When the model's 5 Si atoms bonded to three Si and one O in the Si in a stack of SiO2 film on the Si(001) substrate is calculated with PBEsol on HSE06 geometries (remark: atoms' shifts narrowly missed their lab check; one small model of the interface; the frozen core made Si's shifts 12% too large in test molecules), the site-averaged Si 2p XPS binding energy shift from the mean peak position inside the Si (initial-state approximation) is 0.38 eV, the minimum initial-state Si 2p core-level shift relative to the mean line inside the Si is 0.08 eV and the maximum initial-state Si 2p CLS with respect to the Si-interior average is 0.70 eV.